DFT results

At the DFT (r2SCAN) level, NaHgIn (space group P-6m2) shows a computed band gap with SOC of 0.00 eV. According to DFT (r2SCAN), Au4Sb (space group I4/m) has a computed band gap with SOC of 0.00 eV. According to DFT (r2SCAN), Ni3VTe2Se2 (space group Cmm2) has a computed band gap with SOC of 0.00 eV. According to DFT (r2SCAN), Ta3RuAl2C (space group Fd-3m) has a computed band gap with SOC of 0.00 eV. According to DFT (r2SCAN), CrRhIr6 (space group P4/mmm) has a computed band gap with SOC of 0.00 eV. According to DFT (r2SCAN), Sc5Mg4Hf (space group P4/mmm) has a computed band gap with SOC of 0.00 eV. According to DFT (r2SCAN), La2Cu3GaSn4 (space group P-4m2) has a computed band gap with SOC of 0.00 eV. According to hybrid DFT (HSE06), RhSb2O6 (space group P4_2/mnm) has a computed band gap with SOC of 0.00 eV. According to r2SCAN+rVV10, Th2RuSe (space group R-3m) has a computed band gap with SOC of 0.00 eV. At the r2SCAN+rVV10 level, CoSbTe3 (space group Pnma) shows a computed band gap with SOC of 0.00 eV. At the hybrid DFT (HSE06) level, LiLaTe (space group P-6m2) shows a computed band gap with SOC of 0.00 eV. According to DFT (r2SCAN), Sc4InC2Bi (space group P-6m2) has a computed band gap with SOC of 0.00 eV. At the DFT (r2SCAN) level, MgPd6Sn (space group P4/mmm) shows a computed band gap with SOC of 0.00 eV. At the DFT (r2SCAN) level, Hf8C2O (space group C2/m) shows a computed band gap with SOC of 0.00 eV. According to hybrid DFT (HSE06), Cu6GeWSe8 (space group P6_3mc) has a computed band gap with SOC of 1.33 eV. Measurements on Cu6GeWSe8 (hexagonal) find a band gap of 1.59 eV (polycrystal). According to DFT (r2SCAN), ScTa4S8 (space group P6_3/mmc) has a computed band gap with SOC of 0.00 eV. According to DFT (r2SCAN), Zr2PtP (space group P21/m) has a computed band gap with SOC of 0.00 eV. At the r2SCAN+rVV10 level, rock-salt SmBi (remark: 4f levels left out) shows a computed band gap with SOC of 0.00 eV. According to DFT (r2SCAN), HfRu5Ga4 (space group P4/mmm) has a computed band gap with SOC of 0.00 eV. At the DFT (r2SCAN) level, ZrRhAuZn (space group I-4m2) shows a computed band gap with SOC of 0.00 eV. At the DFT (r2SCAN) level, Cu2Au3Al2 (space group C2/m) shows a computed band gap with SOC of 0.00 eV. According to r2SCAN+rVV10, CsTl2HgBr6 (space group Cm) has a computed band gap with SOC of 0.00 eV. According to DFT (r2SCAN), La2NiPtN (space group P4/mmm) has a computed band gap with SOC of 0.00 eV. According to hybrid DFT (HSE06), Yb3SiO (space group Pnma) has a computed band gap with SOC of 0.00 eV.